Computed values

Formula  Space group  Method  Reflectance (450 nm) [%]  Reflectance (550 nm) [%]  Reflectance (633 nm) [%]  Reflectance (650 nm) [%]
Mg₆Pt₅  Cmmm  r2SCAN meta-GGA  61  61  66  67
Ba₂RhAu₃In₄  P-4m2  r2SCAN meta-GGA  54  62  65  65